Computed values

[PBE+D3(BJ)] BiSbSeTe2 [P2/m, no. 10]: atomic volume = 30.6 A^3/atom
[PET-MAD-S 1.6 (machine-learned potential)] Al2CS [R-3m, no. 166]: atomic volume = 11.9 A^3/atom
[DFT (PBEsol)] Mn2FeCo5 [C2/m]: atomic volume = 10.9 A^3/atom
[DFT (PBEsol)] CuAu-I ordered InGaAs2 [P-4m2]: atomic volume = 25.4 A^3/atom
[PBE+D3(BJ)] Al3Ga3As2PSb3 [P31m, no. 157]: atomic volume = 25.2 A^3/atom
[MACE-MPA-0 (machine-learned potential)] Si2CGe [R3m, no. 160] (remark: doubtful: it relaxed to a cell whose proportions differ from the given one's by over 8%): atomic volume = 14.8 A^3/atom
[DFT (PBE)] ordered Hf0.5Zr0.5SiO4 [I-4m2, no. 119]: atomic volume = 11.1 A^3/atom
[PET-OMat-S (machine-learned potential)] L12-ordered Pd3Ni: atomic volume = 14.3 A^3/atom
[DFT (PBEsol)] HfNb2VO8 [P2/m]: atomic volume = 11.5 A^3/atom
[PET-OMAD-S (machine-learned potential)] zinc-blende aluminium phosphide [F-43m, no. 216]: atomic volume = 20.5 A^3/atom
[EAM (force field)] Ni-Fe-Co compound NiFe2Co [P-6m2, no. 187]: atomic volume = 11.3 A^3/atom
[PET-OMat-S (machine-learned potential)] ordered YZn0.5Hg0.5 [Fm-3m, no. 225]: atomic volume = 24.5 A^3/atom